monoclinic MgZn2Se3 (magnesium zinc selenide) in Cc, No. 9, interstitial hydrogen (H_i) by r²SCAN with HSE06 band edges => ε(+1/-1) − Ev 1.60 eV, Ec − ε(+1/-1) 1.18 eV
chalcopyrite copper aluminum diselenide, copper-site magnesium (Mg_Cu) by HSE (remark: further charges may be stable) => ε(+1/0) − Ev 2.25 eV, Ec − ε(+1/0) 0.03 eV
Mg2GeSe4 in Pnma, interstitial H by r²SCAN with HSE06 band edges => ε(+1/-1) − Ev 1.73 eV, Ec − ε(+1/-1) 0.70 eV
rhombohedral Tm6UO12 (thulium uranium oxide) in R-3, No. 148, uranium-site niobium (Nb_U) by r²SCAN with HSE06 band edges (remark: 4f levels left out) => ε(0/-1) − Ev 0.92 eV, Ec − ε(0/-1) 2.79 eV
rhombohedral ordered Ga0.5Al0.5Sb in R3m, No. 160, gallium-site silicon (Si_Ga) by r²SCAN+rVV10 with HSE06 band edges => ε(+1/0) − Ev 1.04 eV, Ec − ε(+1/0) 0.01 eV
B1 rubidium hydride, K substituting for Rb by r²SCAN+rVV10 with HSE06 band edges (remark: further charges may be stable) => ε(+2/0) − Ev 1.10 eV, Ec − ε(+2/0) 2.80 eV
wurtzite GaN in P63mc, B on Ga's site next to Li on Ga's site by r²SCAN => ε(0/-1) − Ev 0.23 eV, ε(-1/-2) − Ev 0.88 eV
orthorhombic ordered Mg0.5Zn0.5S in Pmc2_1, No. 26, sulfur interstitial (S_i) by HSE => ε(+2/+1) − Ev 0.33 eV, Ec − ε(+2/+1) 3.55 eV, ε(+1/0) − Ev 0.47 eV, Ec − ε(+1/0) 3.41 eV, ε(0/-2) − Ev 3.06 eV, Ec − ε(0/-2) 0.83 eV
tetragonal Ba4Sn3O10 (barium tin oxide) in I4/mmm, No. 139, oxygen-site chlorine (Cl_O), at (0, 0, 0.21) on a 4e lattice site by r²SCAN with HSE06 band edges => ε(+1/0) − Ev 3.11 eV, Ec − ε(+1/0) 0.01 eV
Zn2Si2AsP3 in C2, Nb on Si's site by HSE => ε(+1/0) − Ev 0.54 eV, Ec − ε(+1/0) 1.36 eV, ε(0/-1) − Ev 1.42 eV, Ec − ε(0/-1) 0.48 eV
monoclinic HfO2 in P21/c, Nb on Hf's site next to interstitial H by HSE => ε(-1/-2) − Ev 5.00 eV, Ec − ε(-1/-2) 0.69 eV
ilmenite-type zinc metastannate in R-3, No. 148, tin vacancy (V_Sn) by HSE => ε(+1/0) − Ev 1.86 eV, Ec − ε(+1/0) 1.50 eV, ε(0/-2) − Ev 2.11 eV, Ec − ε(0/-2) 1.24 eV, ε(-2/-4) − Ev 2.59 eV, Ec − ε(-2/-4) 0.76 eV
Sc3GaO6 in R-3, N on O's site, site 18f at 0.03 0.21 0.4 by HSE => ε(+3/+2) − Ev 1.02 eV, Ec − ε(+3/+2) 5.24 eV, ε(0/-1) − Ev 2.26 eV, Ec − ε(0/-1) 4.01 eV
tetragonal YZnAsO in P4/nmm, No. 129, zinc vacancy (V_Zn) by HSE (remark: further charges may be stable) => ε(0/-2) − Ev 0.11 eV, Ec − ε(0/-2) 1.69 eV
hexagonal Sr2(NO3)(OH)3 in P-62m, No. 189, oxygen-site sulfur (S_O), 3f position, fractional coordinates 0.81, 0, 0 by DD-RSH-CAM => ε(+2/0) − Ev 3.33 eV, Ec − ε(+2/0) 4.20 eV
tetragonal CaZnF4 (calcium zinc fluoride) in I4_1/a, No. 88, zinc on the calcium site (Zn_Ca) by r²SCAN with HSE06 band edges (remark: further charges may be stable) => ε(+1/0) − Ev 1.89 eV, Ec − ε(+1/0) 5.86 eV